{"formula": "PdNiAl3", "sg": "P3m1, #156", "xc": "PET-OMat-S (machine-learned potential)", "shear modulus (Hill average) [GPa]": 71.27, "Young's modulus (Hill average) [GPa]": 180.2, "elastic constant C11 [GPa]": 212.9, "elastic constant C12 [GPa]": 86.97, "elastic constant C13 [GPa]": 72.42, "elastic constant C33 [GPa]": 258.1}